Calculated properties

compound & functional & defect formation energy relative to the atom in c-Si and an equally charged host [eV] & ΔE of the hop [eV] \\
\hline
oxygen diffusion via O–Si⁴⁺–O in amorphous SiO$_2$ (q = -1, model E, around site 38, Si–O–Si bond angles of 123° and 116°) & PET-MAD (a learned potential) & 3.97 & 0.542 \\